Calculations on one potassium atom on an unsupported 1H-MoS2 monolayer with a pair of sulfur vacancies stacked directly above one another in the two faces (where the adatom comes to rest) with r2SCAN+rVV10 yield a net atomic charge of K from Bader analysis of 0.89 e, a site-projected moment of K (Hirshfeld scheme) of 0.01 Bohr magnetons, a spin moment of the whole cell (N↑ − N↓) of 1 Bohr magnetons and a nearest-neighbor K–Mo distance of 3.72 Å.

With r2SCAN+rVV10//rev-vdW-DF2, we obtain for NbBr_ads + H_ads -> Nb_ads + HBr_ads on NbSi2(10-12) (Si-terminated) (remark: the same calculation in rev-vdW-DF2 missed its lab check; only an estimate, as no saddle converged) an activation barrier with respect to the separately adsorbed reactants of 2.69 eV.

With transition-state theory on rev-vdW-DF2//r2SCAN+rVV10, we obtain for the reaction C2F3O2* + H2 → CF3COOH + H* at a full inhibitor layer of CF3COOH (bound by CF3COOH + OH* → C2O2F3* + H2O; 0.7 per nm²) on SiOCH, modeled as methylated amorphous SiO2 with 2.8 Si-CH3 and 1.4 OH per nm² (at a gas pressure of 10 Pa, in a 1.45 nm² simulation cell) (remark: r2SCAN+rVV10 missed its lab check on layers' densities and losses; one patch of a glass that a learned potential made; the slab may have a lower form) an Arrhenius activation energy at 250 °C, relative to the adsorbed state of 1.77 eV, a log10 of the surface reaction rate constant relative to the adsorbed state, k in s⁻¹, T = 250 °C of -8.0, a log10(k_rev/s⁻¹) at 250 °C of 2.8 and a log10 of the probability of reaction per gas-surface collision at 250 °C of -19.9.

With ωB97X-D3(BJ), we obtain for gaseous MoCp2H2⁻ (doublet, anion of: bis(cyclopentadienyl)dihydridomolybdenum) (remark: the ion is at best metastable) a ZPE of 4.926 eV.

With transition-state theory on RPBE with PBEsol's prefactor, we obtain for one Mo adatom on the Rh(111) surface biaxially compressed by 3% (remark: not checked against measurements) a single-path hopping rate in the most favourable direction at 25 °C of 4.2e+06 s⁻¹, a single-path hopping rate in the most favourable direction at 100 °C of 6.5e+07 s⁻¹, a single-path hopping rate in the most favourable direction at 250 °C of 1.5e+09 s⁻¹ and a single-path hopping rate in the most favourable direction at 400 °C of 8.4e+09 s⁻¹.

Calculations on Cu(OH)(H2O)5⁺ (aq) (octahedral, S = 1/2) with B3LYP-D4/C-PCM with no outer waters yield an O–H bond length of the H with the most positive partial charge of 0.972 Å, a zero-point vibrational energy of 347.7 kJ mol⁻¹ and a Cu coordination number of 6.

Calculations on a substrate-free HfO2 film 3 cation layers thick, cut parallel to the (011) plane of the antipolar Pbca crystal (indices in the a, b, c = 10.0, 5.2, 5.0 Å setting, adsorbate-free) with r2SCAN on r2SCAN+rVV10 geometries (remark: not checked against measurements; the film left that phase as it relaxed, and what it became depends on the search) yield a slab energy in excess of the bulk crystal divided by the total area of both surfaces of 1.422 J/m^2, a ΔE_tot w.r.t. the bulk P21/c phase of 1114.6 meV per cation and a magnitude of the vacuum potential step across the slab of 0.00 eV.

Calculations on the reaction of SiH(OH)2-NHSiH3 (SiN cluster model) with liquid water to break the Si-N bond (extra explicit H2O: 3, medium: pure water, path: associative, not the lowest found) with DLPNO-CCSD(T)/CBS//B3LYP-D4 plus ωB97M-V/SMD solvation (remark: this method missed its lab check; ωB97M-V's Si-N barriers are far below those from measured etch rates) yield a largest free energy barrier at 25 °C measured from the reactants or any preceding minimum of 96.7 kJ mol⁻¹.

With harmonic transition-state theory on RPBE//rev-vdW-DF2, we obtain for decomposition of adsorbed Al(C2H5)2I to adsorbed Al(C2H5)I and adsorbed C2H5 on Al-terminated θ-CuAl2(001) a decadic logarithm of the forward rate coefficient in s⁻¹ at 200 °C of 7.0, a decadic logarithm of the forward rate coefficient in s⁻¹ at 300 °C of 7.9, a decadic logarithm of the forward rate coefficient in s⁻¹ at 400 °C of 8.4, a log10 of the reverse rate constant in s⁻¹ at 300 °C, per site at unit coverages of 5.4 and a reactive sticking coefficient at 300 °C (log10) of -5.4.

Calculations on the homogeneous gas reaction SnCl4 + SiCl2 → Sn(SiCl3)Cl3 (bond insertion) with CCSD(T)//ωB97X-D3(BJ) (remark: the same calculation in ωB97M-V missed its lab check on activation energies; its basis overbinds saddles with such heavy atoms, so the barrier is probably too low) yield an enthalpy of the singlet transition state relative to the separated reactants at 298 K of 0.0 kJ mol⁻¹.

Calculations on the band of the antisymmetric C-H stretch of CH3 bonded to Si (6 modes per cell) at the reacting site after the step Si-H* + SiMe3(NMe2) → Si-SiMe3* + HNMe2 on 4H-SiC(0001) with each surface Si atom singly terminated by hydrogen (slab model with a cell area of 1.0 nm²) with r2SCAN+rVV10 (remark: the product may have lower forms) yield a harmonic frequency ω of the band's lowest-frequency mode of 3094 cm-1 and a harmonic wave number of the uppermost mode in the band of 3130 cm-1.

With HSE06 + transition-state theory with a kT/h prefactor, we obtain for an O3≡Si• dangling bond near the SiO2/Si0.75Ge0.25(001) interface, with the Si0.75Ge0.25 pseudomorphically strained to Si (3.6 Å into the amorphous SiO2 from interface 2, total charge +1, reaction: Si-H + H on an anion → bare Si + H2) (remark: one path at one site in one model; this method missed its lab check) a log10 of the zero-point-energy-corrected forward reaction frequency in Hz (s⁻¹) at 125 °C of 5.3, a log10 of the zero-point-energy-corrected forward reaction frequency in Hz (s⁻¹) at 400 °C of 8.6, a log10 of the backward rate constant in s⁻¹, including ZPE correction, at 125 °C of 8.5 and a log10 of the backward rate constant in s⁻¹, including ZPE correction, at 400 °C of 10.5.

Calculations on the gas-phase diatomic RhI dissociating to Rh + I with CCSD(T)//ωB97X-D3(BJ) (remark: not checked against measurements; includes a large, rough spin-orbit shift; a ground state's spin is unsure; an atom's spin-orbit lowering may be too small) yield a bond cleavage energy at 0 K of 2.57 eV.

With ωB97M-V//ωB97X-D3(BJ), we obtain for the gas-phase reaction CH3CH2SH + cyclo[NHSiH2NHSiH2] → CH3CH2SSiH2NHSiH2NH2 (second reactant: a molecular model of a silazane ring of two Si; surface modeled: silicon nitride) an Eckart κ(T) for the highest transition state at T = 100 °C of 3.7, an Eckart κ(T) for the highest transition state at T = 200 °C of 2.1, an Eckart κ(T) for the highest transition state at T = 300 °C of 1.6 and an Eckart κ(T) for the highest transition state at T = 400 °C of 1.4.

Calculations on gaseous CH2ClCH2Cl (name: 1,2-dichloroethane) with r2SCAN-D4//ωB97X-D3(BJ) (remark: not checked against measurements) yield an adiabatic electron affinity (anion is a weakly bound complex of fragments) of 0.81 eV and a vertical photodetachment energy of the anion (loosely associated fragments) of 3.31 eV.

With LAK on r2SCAN geometries, we obtain for a Zn atom (neighbours O at 1.92, 1.93, 1.96 and 2.08 Å; nearest metal Zn at 2.78 Å; 3.02 Å from the defect) at interstitial H (charge 0; as H on metal; nearest metals In at 2.2 Å, Ga at 2.7 Å, Ga at 2.9 Å, Zn at 3.0 Å and Zn at 3.0 Å) in a-InGaZnO (In:Ga:Zn = 1:3:2) (remark: a learned potential made the glass; this form is never the stable one in HSE06) a s contribution to the local spin moment in the PAW sphere of -0.001 electrons, a p spin population ρ_p inside the atom's PAW sphere of -0.001 electrons and an on-site d spin population (PAW sphere) of 0.000 electrons.

With r2SCAN+rVV10, we obtain for initially bare Ir(111), after adsorbing 7.9 Cl per nm² (0.76 nm² cell) (remark: from a provisional projection) a mean chlorine–iridium ICOHP for added chlorine bound to 3 iridium atoms in a face-centered cubic hollow site of -1.98 eV and a mean Cl–Ir bond index ICOBI at the fcc adsorption site (added Cl coordinated by 3 Ir) of 0.29.

With rev-vdW-DF2, we obtain for the dissociation of SiH2N(C(CH3)(NCH(CH3)2))(CH(CH3)2)* into SiHN(C(CH3)(NCH(CH3)2))(CH(CH3)2)* and H* on Ni/Si-terminated NiSi(111) (remark: not checked against measurements; the surface itself rearranges) an energy of reaction with all species adsorbed separately of -0.57 eV.

Calculations on a sulfur-on-phosphorus substitution in zinc-blende AlP (defect charge of +1) with PBEsol yield an isotropic on-site force constant of S of 7.7 eV/Å².

Calculations on the Σ29 (423)[11-2] symmetric tilt grain boundary in CsCl-type NiAl with PBEsol + Landauer transport (remark: the same calculation in r2SCAN missed its lab check on pure metals' clean boundaries) yield a specific resistance (resistance × area) of 0.501 fΩ m², a mean probability of electron backscattering at the interface of 34.7 % and a ballistic Landauer conductance per unit area of 0.6933 ×10¹⁵ S/m².

With PBE0-D3(BJ)/SMD//B3LYP-D4 with no outer waters, we obtain for the aqueous equilibrium [Si(C6H4O2)(OH)3]⁻ + C6H6O2 ⇌ [Si(C6H4O2)2(OH)]⁻ + 2 H2O (ligand, in any protonation state: catecholate) (remark: not checked against measurements, and ωB97M-V/SMD's mean absolute error on binding constants is 8.1 log units) a log_10 K (25 °C) of 4.8.

Calculations on the gas-phase dissociative ionization e⁻ + B(SMe)3 → B(SMe)2⁺ + SMe + 2 e⁻ with B2GP-PLYP-D3(BJ)//ωB97X-D3(BJ) (remark: not checked against measurements) yield a thermochemical onset at 0 K of 10.50 eV.

Calculations on tetragonal ZrO2 in P42/nmc with Si on 12.5% of cation sites, dopants filling adjacent cation planes in sequence, normal to b of the polar phase (supercell of Zr28Si4O64, σ_ij = 0 for all components) with r2SCAN (remark: not checked against measurements) yield a ⟨ε_∞⟩ of 4.91.

With ωB97M-V//ωB97X-D3(BJ), we obtain for TiCl3(OH)⁻(g) → TiCl3⁻(g) + OH(g) (remark: not checked against measurements; unsure, as CCSD(T) disagrees) a 0 K dissociation energy of 4.58 eV.